Within r2SCAN+rVV10, m-ZrO2(-111), clean before modification, with 6.8 O nm⁻² converted to 2 F each (1.33 nm² slab cell) (remark: from a provisional projection) is found to have a mean F-Zr ICOHP for added F bonded to 1 Zr of -7.04 eV and a ⟨ICOBI⟩(F–Zr), added F, CN_Zr = 1 of 0.91.

Within HSE06 on r2SCAN geometries, an O atom (bonded to 1 In, 1 Ga and 2 Zn; 2.64 Å from the defect) at interstitial H (charge -1; as a hydroxyl; nearest metals Ga at 2.3 Å, Ga at 2.4 Å, Zn at 2.4 Å, In at 2.6 Å and Zn at 2.7 Å) in amorphous-phase InGaZnO4 (remark: such values missed their lab check; a learned potential made the glass; it may ionize in a larger cell; metals trap two of the electrons, and in HSE06 such forms are almost never as stable as charge +1; includes a lasting rearrangement of the glass) is found to have a ¹⁷O QCC (C_Q) of 3.16 MHz.